InGaSSe, sheet by HSE06@PBE (remark: doubtful) → electron affinity (EA) 4.3 eV
ordered Ge<sub>0.5</sub>Si<sub>0.5</sub>C in P6<sub>3</sub>mc, neutral interstitial Ge (Ge<sub>i</sub>), 32-atom host supercell, chemical potentials taken from the elemental phases by MACE-MPA-0 (machine-learned potential) → formation enthalpy 7.7 eV
ScIn2GaO6 in P-6m2, (11-20) surface, 6.9 Å film by DFT-PBE → surface energy σ 1.0 J/m^2
Mg<sub>3</sub>Lu in Pm-3m, (111) face, 5.2 Å thick film by DFT (LDA) → electronic density of states near the Fermi level (within about 0.2 eV) 1.193 states/eV per atom
Na6ZnGe2 in C2/m, (010) surface, 10.4 Å film by DFT-r2SCAN → surface energy σ 0.5 J/m^2
Al3InGa2N6 in P1 by DFT-PBE → formation energy from the elements -0.8 eV atom⁻¹
A-Gd<sub>2</sub>O<sub>3</sub>, (0001) face, 11.7 Å thick film by r2SCAN+rVV10 → total magnetic moment per atom 2.8 μB per atom
Si<sub>3</sub>CGe<sub>2</sub> in I-4m2, (100) face, 3.6 Å thick film by DFT-PBEsol → ionization potential (IP) 4.3 eV
Y2Al3As2 in C2/m by DFT (LDA) → electronic density of states near the Fermi level (within about 0.2 eV) 0.329 states/eV per atom
CdHgPI in Pmm2, neutral Hg monovacancy (V<sub>Hg</sub>), 32-atom host supercell by DFT-PBEsol → net μ<sub>spin</sub> per cell 2 Bohr magnetons, largest single-site spin moment (m<sub>max</sub>) 0.319 Bohr magnetons
ordered MgGe<sub>0.5</sub>Si<sub>0.5</sub>N<sub>2</sub> in Pc, S dopant on a N site (S<sub>N</sub>) (site 1 of 4), substitution level 1/16 by DFT (LDA) → unit-cell parameter a 5.132 Å, b 5.453 Å, lattice parameter c 8.314 Å, mean distance between the dopant and its 4 nearest neighbours 2.335 Å, volumetric strain based on volume per atom 4.459 %
zinc-blende AlP, As dopant on a P site (As<sub>P</sub>), substitution level 1/27 by DFT-PBEsol (remark: doubtful: it includes the strain energy of another functional's geometry) → ΔE<sub>sub</sub> 0.3 eV
Ni<sub>3</sub>In<sub>2</sub>Bi<sub>2</sub> in C2/m, (110) face, 7.9 Å thick film by DFT-r2SCAN → electronic density of states near the Fermi level (within about 0.2 eV) 0.542 states/eV per atom
ordered Hf<sub>0.5</sub>Zr<sub>0.5</sub>O<sub>2</sub> in P-4m2, neutral O monovacancy (V<sub>O</sub>) (next to 2 Zr), +2.4% biaxial strain in the (001) plane, 24-atom supercell by HSE06@PBE → calculated largest spacing between adjacent energy levels near the Fermi level 3.472 eV, calculated occupied-unoccupied gap 1.994 eV
TiVSi4 in Amm2 by PET-OMAD-S (machine-learned potential) → modulus of rigidity (Hill average) 90.89 GPa, isotropic Young's modulus in the Voigt–Reuss–Hill (VRH) scheme 225.5 GPa
MoAs<sub>2</sub> in I4/mmm, (100) face, 6.7 Å thick film by RPBE → electronic density of states near the Fermi level (within about 0.2 eV) 0.585 states/eV per atom